When MnCoNi2B2 (Fmm2) is calculated with DFT (PBEsol), the formation energy per atom is -0.3 eV per atom.
We ran DFT (PBE) on Li2AgSb (Cmcm, orthorhombic) (remark: doubtful: the gap is so narrow that the bands may be inverted) and found that its electron band mass is 0.19 m₀.